Simulation summary

[r2SCAN+rVV10] Cu_3 cluster on NH₂/H-terminated Si(100)-(2×1) (one NH₂ and one H per dimer, all NH₂ on the same side of the dimer row), minimum-energy configuration found, non-reacted with the surface (remark: this method missed its lab check; may include a change of the surface itself; an atom lies within the surface; rests on an intact structure that is metastable against reacting with the surface; the flat form may be barely stable, or a saddle): formation energy per metal atom (reference: bulk metal) = 1.25 eV, cluster binding energy per atom with respect to atoms in vacuum (> 0 if bound) = 2.89 eV